Calculated properties

Ba6SeS4 [C2/m, monoclinic] by PET-OMAD-S (machine-learned potential) -> bulk modulus 33 GPa
Zr3CN [Imm2, orthorhombic] by r2SCAN meta-GGA -> bulk modulus 177 GPa
Hg2ZnS3 [Cmc21] by DFT (PBEsol) -> bulk modulus 66 GPa
NiPt3S4 (nickel platinum sulfide) [Fmmm, orthorhombic] by PET-OMat-S (machine-learned potential) -> bulk modulus 121 GPa
Ti2Ni2Zn3 intermetallic [R-3m, rhombohedral] by DFT (PBEsol) -> bulk modulus 135 GPa
MnPd2Au intermetallic [P4/mmm, tetragonal] by PET-OMat-S (machine-learned potential) -> bulk modulus 138 GPa
Pd7InSb2 (palladium indium antimonide) [I4/mmm, tetragonal] by DFT (PBEsol) -> bulk modulus 152 GPa
Au2SnSb2 [R-3m] by DFT (PBEsol) -> bulk modulus 85 GPa